DFT results

Formula  Space group  Method  Result
C₃MnU₂  Immm  r2SCAN meta-GGA  plasma frequency 1.66 eV; rms Fermi velocity 1.55 ×10⁵ m/s; resistivity times mean free path 29.4 ×10⁻¹⁶ Ω m²; lowest plasma frequency 0.88 eV; highest plasma frequency 2.54 eV; resistivity times mean free path along best axis 12.9 ×10⁻¹⁶ Ω m²
FePd5S  P4/mmm  r2SCAN meta-GGA  plasma frequency 2.50 eV; rms Fermi velocity 2.79 ×10⁵ m/s; resistivity times mean free path 24.6 ×10⁻¹⁶ Ω m²; lowest plasma frequency 2.06 eV; highest plasma frequency 2.69 eV; resistivity times mean free path along best axis 20.8 ×10⁻¹⁶ Ω m²
Ag₂Al₂LaMg  P3̄m1  r2SCAN meta-GGA  plasma frequency 4.59 eV; rms Fermi velocity 5.43 ×10⁵ m/s; resistivity times mean free path 13.7 ×10⁻¹⁶ Ω m²; lowest plasma frequency 3.56 eV; highest plasma frequency 5.02 eV; resistivity times mean free path along best axis 12.0 ×10⁻¹⁶ Ω m²
Ge₃SSc₈Te₄  R3̄m  r2SCAN meta-GGA  plasma frequency 3.08 eV; rms Fermi velocity 4.97 ×10⁵ m/s; resistivity times mean free path 26.8 ×10⁻¹⁶ Ω m²; lowest plasma frequency 2.58 eV; highest plasma frequency 3.30 eV; resistivity times mean free path along best axis 24.0 ×10⁻¹⁶ Ω m²
B₂NiRu₅Sc₂  P4/mbm  r2SCAN meta-GGA  plasma frequency 3.30 eV; rms Fermi velocity 2.50 ×10⁵ m/s; resistivity times mean free path 13.4 ×10⁻¹⁶ Ω m²; lowest plasma frequency 2.41 eV; highest plasma frequency 4.60 eV; resistivity times mean free path along best axis 8.30 ×10⁻¹⁶ Ω m²
Ir₅NbW₄  P4/mmm  r2SCAN meta-GGA  plasma frequency 6.95 eV; rms Fermi velocity 7.54 ×10⁵ m/s; resistivity times mean free path 8.04 ×10⁻¹⁶ Ω m²; lowest plasma frequency 5.36 eV; highest plasma frequency 7.62 eV; resistivity times mean free path along best axis 6.58 ×10⁻¹⁶ Ω m²
MnPtSi  P6̄m2  r2SCAN meta-GGA  plasma frequency 5.69 eV; rms Fermi velocity 6.96 ×10⁵ m/s; resistivity times mean free path 11.8 ×10⁻¹⁶ Ω m²; lowest plasma frequency 5.43 eV; highest plasma frequency 6.17 eV; resistivity times mean free path along best axis 8.77 ×10⁻¹⁶ Ω m²
Nb₂RuTa  P4/mmm  r2SCAN meta-GGA  plasma frequency 5.57 eV; rms Fermi velocity 6.80 ×10⁵ m/s; resistivity times mean free path 11.8 ×10⁻¹⁶ Ω m²; lowest plasma frequency 4.78 eV; highest plasma frequency 5.92 eV; resistivity times mean free path along best axis 10.4 ×10⁻¹⁶ Ω m²
Ca₂Pd₃Sb₄Ti  P4̄m2  r2SCAN meta-GGA  plasma frequency 3.32 eV; rms Fermi velocity 5.66 ×10⁵ m/s; resistivity times mean free path 29.3 ×10⁻¹⁶ Ω m²; lowest plasma frequency 0.26 eV; highest plasma frequency 4.07 eV; resistivity times mean free path along best axis 19.6 ×10⁻¹⁶ Ω m²
AgBa₂Ge₃Zn₄  P4̄m2  r2SCAN meta-GGA  plasma frequency 3.16 eV; rms Fermi velocity 4.72 ×10⁵ m/s; resistivity times mean free path 31.2 ×10⁻¹⁶ Ω m²; lowest plasma frequency 2.58 eV; highest plasma frequency 3.41 eV; resistivity times mean free path along best axis 27.8 ×10⁻¹⁶ Ω m²
PSi₃Zr₅  P6₃/mcm  r2SCAN meta-GGA  plasma frequency 3.04 eV; rms Fermi velocity 4.10 ×10⁵ m/s; resistivity times mean free path 22.8 ×10⁻¹⁶ Ω m²; lowest plasma frequency 2.64 eV; highest plasma frequency 3.71 eV; resistivity times mean free path along best axis 15.8 ×10⁻¹⁶ Ω m²
Au₂Ca₈Pt₃  Cmmm  r2SCAN meta-GGA  plasma frequency 2.97 eV; rms Fermi velocity 4.85 ×10⁵ m/s; resistivity times mean free path 28.0 ×10⁻¹⁶ Ω m²; lowest plasma frequency 2.84 eV; highest plasma frequency 3.16 eV; resistivity times mean free path along best axis 25.1 ×10⁻¹⁶ Ω m²
AgGa₃Sr₄  Pmm2  r2SCAN meta-GGA  plasma frequency 2.77 eV; rms Fermi velocity 3.30 ×10⁵ m/s; resistivity times mean free path 22.7 ×10⁻¹⁶ Ω m²; lowest plasma frequency 1.46 eV; highest plasma frequency 3.36 eV; resistivity times mean free path along best axis 15.7 ×10⁻¹⁶ Ω m²
CuHfMgPt  F4̄3m  r2SCAN meta-GGA  plasma frequency 5.31 eV; rms Fermi velocity 5.88 ×10⁵ m/s; resistivity times mean free path 10.5 ×10⁻¹⁶ Ω m²
Cr₂TaTe₆  C2/m  r2SCAN+rVV10  plasma frequency 2.13 eV; rms Fermi velocity 4.01 ×10⁵ m/s; resistivity times mean free path 45.9 ×10⁻¹⁶ Ω m²; lowest plasma frequency 1.53 eV; highest plasma frequency 2.75 eV; resistivity times mean free path along best axis 28.8 ×10⁻¹⁶ Ω m²
Al₃La₄Zn  P4/mmm  r2SCAN meta-GGA  plasma frequency 3.09 eV; rms Fermi velocity 3.68 ×10⁵ m/s; resistivity times mean free path 23.0 ×10⁻¹⁶ Ω m²; lowest plasma frequency 3.03 eV; highest plasma frequency 3.20 eV; resistivity times mean free path along best axis 22.6 ×10⁻¹⁶ Ω m²